Computed values

compound	space group	system	method	minimum optical phonon frequency ω_min at the Γ point (imaginary modes negative) [cm-1]
InGaPSb	P3m1	+2.4% biaxial strain in the (0001) plane	DFT (LDA)	43.55
Fe2Co3Pd3	R-3m	-	SevenNet-0 (machine-learned potential)	66.07
orthorhombic BaSrZr2O6	Amm2	-	DFT-PBEsol	-33.07
CuPtSb	F-43m	-	DFT-PBE	127.0
trigonal TiS2	P-3m1	-	optB88-vdW	127.6
hexagonal PtSn	-	uniaxial ε_[11-20] = -3%, ε⊥ = 0	optB88-vdW	70.26
trigonal CdHgSSe	P3m1	-	PET-OMAD-S (machine-learned potential)	26.44
HfAuAl	F-43m	-	PET-OMat-S (machine-learned potential)	153.3
rhombohedral InGaS2	R3m	-	PET-OMat-S+D3(BJ) (machine-learned potential)	46.59
Ca2ZrTiO6	R3m	-	SevenNet-0 (machine-learned potential)	-201.9
cubic Al4SbAs3	P-43m	+1.5% equibiaxial strain in (001), other strain components zero	DFT-PBEsol	81.66
delafossite ScCuO2	R-3m	-	DFT-PBEsol	132.1
hexagonal TiReSi	P-62m	+1% axial strain in the [0001] direction	SevenNet-l3i5 (machine-learned potential)	83.70
triclinic SbAsP2	P1	[010], [100] shear strain component = +4.5%	PBE+D3(BJ)	87.56
Ir3Pb	Pm-3m	-	AM05	71.93
rock-salt PbSe	Fm-3m	+1.6% biaxial strain in the (001) plane	PET-OMat-S (machine-learned potential)	-34.27